cubic CoSi₂ [Fm-3m, no. 225], cleavage fracture on a (111) plane decorated with Ta_Co substitutional defects, fluorite prototype, 2.05 Ta/nm² or 1 per 4 primitive cells in the plane, uncharged cell, cleavage between planes with d = 1.53 Å, Si outermost on both fracture surfaces
functional: PBEsol on rescaled r²SCAN geometries
remark: not checked against measurements
change in relaxed work of separation per Ta atom (bulk-to-surface segregation energy, negative if embrittling): -1.05 eV
relative change in relaxed cleavage energy compared with the pristine crystal: -10.0 %
relaxed work of separation W_sep (both surfaces combined): 3.08 J m⁻²